First-principles data

Formula, Case, Method, Result
pre-reaction complex of the gas-phase ligand exchange HfI4 + SiH(CH3)3 → HfHI3 + SiI(CH3)3, spin singlet, ωB97X-D3(BJ), Hf–I distance (bond broken in the reaction) 2.67 Å; MBO(Hf–I) for the bond broken during the reaction 1.18; Si–H distance (bond broken in the reaction) 1.50 Å; MBO(Si–H) for the bond broken during the reaction 0.64; Hf-H bond distance (bond that forms during the reaction) 2.06 Å; Hf-H MBO (bond formed on reaction) 0.21
activated complex in the gas-phase protolytic reaction HfI4 + (CH3)2NNH2 → Hf(CH3N(CH3)NH)I3 + HI, "singlet channel, step 2 out of 2", ωB97X-D3(BJ), Hf–I distance (bond broken in the reaction) 4.72 Å; MBO(Hf–I) for the bond broken during the reaction 0.03; H–N distance (bond broken in the reaction) 1.44 Å; MBO(H–N) for the bond broken during the reaction 0.25; Hf-N bond distance (bond that forms during the reaction) 2.11 Å; Hf-N MBO (bond formed on reaction) 1.29